Simulation summary

- amorphous In-Zn mixed oxide with a molar In-to-Zn ratio of 2:1, In atom (bonded to 6 O; 2.59 Å from the defect) at interstitial H (charge +1; as a hydroxyl; nearest metals In at 2.6 Å, In at 2.6 Å, In at 2.9 Å, In at 3.4 Å and In at 3.5 Å): r2SCAN (remark: not checked against measurements; a learned potential made the glass; without the cell's charged background, about 0.2 eV higher per unit of positive charge; with the core hole its sign may differ) In 1s binding energy shift in the initial-state approximation, relative to the In mean in the pristine film 0.28 eV, initial-state ΔBE(In 1s) vs. the same atom without the defect 0.29 eV